DFT results

compound, symmetry, case, method, remark, result, experimental value
zinc-blende SiGe, -, "vacancy-hydrogen pair (V_Ge–Hᵢ), atomically ordered alloy, net magnetization 0 μB/cell (q = -1), 1 μB/cell (q = -2)", r2SCAN, the same atoms are lower as another defect; the spin is unsure; this method missed its lab check, (2−/−) charge transition level above the VBM 0.76 eV; (2−/−) charge transition level below the CBM 0.01 eV, -
cubic zinc selenide, -, "chromium dopant on a zinc site (CrZn), total spin moment of 4 μB in the 0 charge state and 5 μB in the -1 charge state", HSE06, -, (−/0) charge transition level above the VBM 2.14 eV; (−/0) charge transition level below the CBM 0.28 eV, "ZnSe (F-43m): defect level above the valence band 2.24 eV (for Cr, single acceptor (0/-), optical value)"
α-quartz silica, -, "zirconium-oxygen pair (Zr_Si–Oᵢ), global-minimum configuration found for each charge state", r2SCAN, not checked against measurements, (−/0) charge transition level above the VBM 2.65 eV; pressure coefficient of ε(0/-1) − E_V 9 meV/GPa; pressure coefficient of E_C − ε(0/-1) 84 meV/GPa, -
HfZrO4, P-1, "Mn on Hf's site, an ordered alloy", DD-RSH-CAM, less sure for a partly filled d or f shell; the carriers may be the host's own; a charge may not be stable; this method missed its lab check, (+/3+) charge transition level above the VBM 1.42 eV; (+/3+) charge transition level below the CBM 5.11 eV, -